Simulation summary

r²SCAN predicts that Ni3RuSi4 in Pm has a rigidity modulus of 108 GPa and an elastic modulus of 275 GPa.

r²SCAN predicts that Ca3GeO5 in P6_3mc, no. 186 has a rigidity modulus of 51 GPa and an elastic modulus of 130 GPa.

r²SCAN gives Ga2Ti4CN in P-3m1, no. 164 a rigidity modulus of 117 GPa and an elastic modulus of 282 GPa.

r2SCAN+rVV10 gives NaCo2(SeO4)2(OH)·H2O in Cm a rigidity modulus of 34 GPa and an elastic modulus of 87 GPa.

r2SCAN+U predicts that InCuBaF7 in C2/c, no. 15 has a rigidity modulus of 27 GPa and an elastic modulus of 69 GPa.

r2SCAN+rVV10 predicts that ScKS2 in R-3m, no. 166 has a rigidity modulus of 36 GPa and an elastic modulus of 89 GPa.

r²SCAN predicts that Ta2TiC2 in C2/c, no. 15 has a rigidity modulus of 105 GPa and an elastic modulus of 275 GPa.

r²SCAN predicts that Sr3CaO4 in Cmmm has a rigidity modulus of 63 GPa and an elastic modulus of 156 GPa.